First-principles data

r2SCAN gives Y<sub>6</sub>In<sub>2</sub>Ga in P-62m, no. 189 an average volume of yttrium atoms by Bader partitioning of 21.4 Å3, an average volume of indium atoms by Bader partitioning of 45.3 Å3 and an average volume of gallium atoms by Bader partitioning of 39.2 Å3.
r2SCAN shifted to the HSE06 gap predicts that RbCo<sub>5</sub>S<sub>8</sub> in C2/m, no. 12 has a calculated E<sub>onset</sub> − E<sub>g</sub> of 0.38 eV, an E<sub>onset</sub> (direct absorption, α = 10/μm) of 1.71 eV, a coefficient of direct absorption for 589 nm light of 45 per μm and a photovoltaic efficiency limit of a 0.5 μm film from direct optical transitions of 21.3 %.